First-principles data

Within LAK on r2SCAN geometries, an O atom (bonded to 4 Zn; to 1 Ga and 3 Zn without the defect; 3.79 Å from the defect) at interstitial H (charge +1; as a hydroxyl; nearest metals Zn at 2.5 Å, Zn at 2.6 Å, In at 2.8 Å, In at 2.8 Å and In at 3.2 Å) in a-InGaZnO (In:Ga:Zn = 2:1:2) (remark: such values missed their lab check; a learned potential made the glass; includes a lasting rearrangement of the glass) is found to have a quadrupole coupling C_Q of ¹⁷O of 1.77 MHz.
Interstitial Zr at the 90° Shockley partial in Si in Fd-3m (Burgers vector 1/6⟨112⟩, line along ⟨110⟩, glide plane (111), core structure: glide set, with the double-period reconstruction, one defect per 15.4 Å of line) was studied in HSE06 on r2SCAN geometries (remark: not checked against measurements), where its most stable charge state (at the core, Fermi level at mid-gap) equals 1 e, its most stable charge state (in the bulk, Fermi level at mid-gap) equals 1 e, its transition level above the bulk valence band (+2/+1, at the core) equals 0.19 eV, its transition level above the bulk valence band (+1/0, at the core) equals 0.66 eV, its transition level above the bulk valence band (+3/+2, in the bulk) equals 0.01 eV and its transition level above the bulk valence band (+2/+1, in the bulk) equals 0.16 eV.
the transition structure for formation of SiHClI<sub>2</sub> and TiHCl<sub>3</sub> via gas-phase ligand exchange of SiH<sub>2</sub>I<sub>2</sub> with TiCl<sub>4</sub> (singlet path) was studied in ωB97X-D3(BJ), where its Si-H distance (breaking bond) equals 1.59 Å, its Si-H Mayer bond order (breaking bond) equals 0.47, its Ti-Cl distance (breaking bond) equals 2.38 Å, its Ti-Cl Mayer bond order (breaking bond) equals 0.67, its Si-Cl distance (forming bond) equals 2.30 Å and its Si-Cl Mayer bond order (forming bond) equals 0.66.
the transition state of the gas-phase protolysis Rh(EtCp)(cod) + N2H4 → Rh(NH2NH)(cod) + EtCpH (singlet path; EtCpH: 1-ethylcyclopentadiene, cod: 1,5-cyclooctadiene) was studied in ωB97X-D3(BJ), where its H-C distance (forming bond) equals 1.24 Å and its H-C Mayer bond order (forming bond) equals 0.65.
Within HSE06 ΔSCF on r2SCAN+rVV10 geometries, a surface Si atom (bonded to 3 N, and to N of the adsorbate; 0.2 Å below the adsorbate-free surface's top heavy atom; one of 2 alike) beside reacted HfCp(NMe2)3 (split into C11H22HfN3 (on N and Si) and H (on N)) on clean β-Si<sub>3</sub>N<sub>4</sub>(0001) surface (coverage 0.67 per nm²) (remark: its lab check passed, but had no case like this; the surface is metastable, as it has a lower form; other products may be lower) is found to have a core-level Si 2p3/2 binding energy (from the vacuum level of the adsorbate-free surface, calibrated to one measured line) of 106.41 eV and a core-level Si 2p3/2 binding-energy shift (relative to the substrate's own line) of -0.40 eV.
Within r²SCAN, a phosphorus–silicon defect pair (PIn–SiIn) in zinc blende InP (in its lowest form at each charge) is found to have a lowest principal value of the elastic dipole (positive if it expands the crystal) (charge +1, Fermi level at the valence band top) of -17.3 eV, a middle principal value of the elastic dipole (positive if it expands the crystal) (charge +1, Fermi level at the valence band top) of -16.1 eV and a highest principal value of the elastic dipole (positive if it expands the crystal) (charge +1, Fermi level at the valence band top) of 1.5 eV.
Within rev-vdW-DF2//r2SCAN+rVV10, the etch step (*Ge)(*Si)(*SiCl)GeCl + Cl(g) → (*Si)(*SiCl)GeCl2 + *Ge• (Cl• breaking the Ge-Ge back bond) on Si<sub>0.5</sub>Ge<sub>0.5</sub>(100)-2×1 capped with one Cl per dimer atom (at a site where one Ge atom starts bonded to Cl at 2.16, Si at 2.41, Si at 2.47, Ge at 2.44 Å, 1.22 nm² cell) (remark: not checked against measurements; one random arrangement of the alloy; without the halogen atom's spin-orbit coupling) is found to have an adsorption energy before reaction (negative if bound) of -0.44 eV.
A C atom (bonded to 3 H and N; C-N 1.45 Å; one of 8 alike) of intact adsorbed Ta(NMe2)5 on bare Pnma-NiSi(010) (shortest cell edge along b) (coverage 0.44 per nm²) was studied in r2SCAN ΔSCF on r2SCAN+rVV10 geometries (remark: its lab check passed, but had no case like this; the thin slab distorts; the surface is metastable, as it has a lower form; at best metastable, as a reacted form is lower; the hole is probably overscreened in this small cell; a charge-transfer final state, so the main line may lie higher), where its core-level C 1s binding energy (from the Fermi level, calibrated to one measured line) equals 286.88 eV.